HZO in Pc, V(O)–Al(Zr) complex, polar orthorhombic phase, Hf and Zr in alternate (001) planes, charge -1, on the O site with 2 Hf at 2.12 to 2.24 Å and 2 Zr at 2.15 to 2.26 Å, atom: Zr with 6 O at 2.06 to 2.27 Å, 2.1 Å from the defect by r²SCAN ΔSCF (remark: such values missed their lab check, which had only other elements) → Zr 3d core-electron binding energy shift (ΔCEBE) relative to the pristine lattice -1.56 eV, Zr 3d BE shift due to initial-state effects, relative to the perfect lattice -0.98 eV, core-hole screening component of the zirconium 3d XPS chemical shift vs. the defect-free crystal -0.58 eV